First-principles data

When MgSb2F8 (space group C2/m, no. 12) is calculated with r²SCAN+rVV10, the mean Bader basin volume (Mg) is 4.7 Å³, the mean Bader basin volume (Sb) is 16.7 Å³ and the mean Bader basin volume (F) is 15.2 Å³. When Ba4Nb2TcO12 (space group R3m, no. 160) is calculated with r²SCAN, the mean Bader basin volume (Ba) is 21.6 Å³, the mean Bader basin volume (Nb) is 9.1 Å³, the mean Bader basin volume (Tc) is 9.3 Å³ and the mean Bader basin volume (O) is 13.0 Å³. We ran r²SCAN on YZrAs2 (space group R-3m, no. 166) and found that its mean Bader basin volume (Y) is 15.3 Å³, its mean Bader basin volume (Zr) is 14.8 Å³ and its mean Bader basin volume (As) is 29.4 Å³. We ran r²SCAN on CoRuSi (space group P4/nmm, no. 129) and found that its mean Bader basin volume (Co) is 10.2 Å³, its mean Bader basin volume (Ru) is 15.9 Å³ and its mean Bader basin volume (Si) is 10.4 Å³. When K4YAc3O8 (space group R-3m) is calculated with r²SCAN, the mean Bader basin volume (K) is 20.3 Å³, the mean Bader basin volume (Y) is 13.6 Å³, the mean Bader basin volume (Ac) is 22.4 Å³ and the mean Bader basin volume (O) is 17.9 Å³. We ran r²SCAN on Sr2Pt4ZnGa3 (space group P-4m2, no. 115) and found that its mean Bader basin volume (Sr) is 17.8 Å³, its mean Bader basin volume (Pt) is 25.7 Å³, its mean Bader basin volume (Zn) is 14.3 Å³ and its mean Bader basin volume (Ga) is 14.7 Å³. When Y2FeRhAl4 (space group Amm2, no. 38) is calculated with r²SCAN, the mean Bader basin volume (Y) is 16.1 Å³, the mean Bader basin volume (Fe) is 26.3 Å³, the mean Bader basin volume (Rh) is 32.6 Å³ and the mean Bader basin volume (Al) is 14.5 Å³. We ran r²SCAN on Ca6MgAg5 (space group P2/m, no. 10) and found that its mean Bader basin volume (Ca) is 15.6 Å³, its mean Bader basin volume (Mg) is 28.3 Å³ and its mean Bader basin volume (Ag) is 37.8 Å³. When K2HgBr2Cl2 (space group Pbam, no. 55) is calculated with r²SCAN+rVV10, the mean Bader basin volume (K) is 20.7 Å³, the mean Bader basin volume (Hg) is 21.1 Å³, the mean Bader basin volume (Br) is 38.6 Å³ and the mean Bader basin volume (Cl) is 32.1 Å³. We ran r²SCAN+U on K2MnBr2F2 (space group I4/mmm, no. 139) and found that its mean Bader basin volume (K) is 19.1 Å³, its mean Bader basin volume (Mn) is 11.0 Å³, its mean Bader basin volume (Br) is 38.2 Å³ and its mean Bader basin volume (F) is 15.3 Å³. We ran r²SCAN on Mg3TiAu12 (space group P4/mmm, no. 123) and found that its mean Bader basin volume (Mg) is 5.7 Å³, its mean Bader basin volume (Ti) is 10.3 Å³ and its mean Bader basin volume (Au) is 20.9 Å³. We ran r²SCAN on Tb3O2(SeO3)2Cl (space group Pnma, no. 62) and found that its mean Bader basin volume (Tb) is 13.7 Å³, its mean Bader basin volume (Se) is 17.6 Å³, its mean Bader basin volume (Cl) is 28.4 Å³ and its mean Bader basin volume (O) is 13.6 Å³.